Crystal  System  Theory  Remark  d_H-Si (new bond, final state) [Å]
otherwise clean Si(001)-2×1 with in-plane strain ε∥ = +1.5%  reaction SiH2* → SiH* + H* (decomposition of an adsorbed fragment; the group's H moves to a surface Si atom that is bonded to its site) bridging neighbouring atoms of two dimers in one row (Si and Si), 2.44 nm² cell  r2SCAN+rVV10  a bare dimer is flat rather than buckled in some state; a state with two lone dangling bonds may have a lower, spin-polarized form; on this stretched face a flat dimer may be lower  1.49